Calculated properties

AlB2-type Ga2Ba (P6/mmm, hexagonal), r2SCAN-relaxed structure by r2SCAN+SOC + Boltzmann transport with a constant mean free path (remark: not checked against measurements) → transverse orbital magnetoresistance Δρ/ρ at Bλ = 100 T nm (averaged over three axes) 1.0 %, transverse orbital magnetoresistance Δρ/ρ at Bλ = 1000 T nm (averaged over three axes) 27 %, longitudinal orbital magnetoresistance Δρ/ρ at Bℓ = 100 T nm, averaged over three axes 0.20 %, longitudinal orbital magnetoresistance Δρ/ρ at Bℓ = 1000 T nm, averaged over three axes 7.4 %
one cobalt atom on an unsupported, defect-free monolayer of 1T-ZrS2, adatom binding site, substrate supercell of 48 atoms by HSE06+rVV10 on r2SCAN+rVV10 geometries (remark: the spin state depends on the k-mesh) → HOMO energy relative to the vacuum level on the atom's side -5.22 eV, bottom empty electronic level, measured from the vacuum level on the side where the atom sits -4.91 eV